First-principles data

According to r²SCAN, NaAlTe₂ (sodium aluminum telluride) (P-3m1) has a volume of 27.0 Å³/atom.
According to BEEF-vdW, La₂PdPtGa₂N₂ (P-4m2) (1/1 SL) has a formation energy of -0.95 eV/atom.
According to WC, ordered Mg₂Zn₀.₅Hg₀.₅As₂ (P3m1) (1/1 SL) (remark: doubtful: the gap is so narrow that the bands may be inverted) has a hole mass (harmonic mean over directions) of 0.240 m_e.
At the r2SCAN+D3(BJ) level, a 2D form of TaS₂ (tantalum sulfide) shows a lattice constant a of 3.328 Å, a mean distance to the nearest neighbour of 2.470 Å and a height between the outermost atoms of 3.104 Å.
At the r²SCAN level, ScCoB₂ (scandium cobalt boride) (Amm2) (remark: doubtful: it relaxed to a cell whose proportions differ from the given one's by over 8%) shows a formation energy of -0.31 eV/atom.
At the HISS+SOC level, the V-Pd-Ir compound VPdIr₄ (C2/m) shows a density of states within about 0.4 eV of the Fermi level of 0.695 states/eV per atom.
According to MACE-MPA-0 (machine-learned potential), Nb2Cr3Co (R-3m) has a formation energy of -0.08 eV/atom.
According to PBEsol, NbIn (R-3m) has a volume of 20.3 Å³/atom.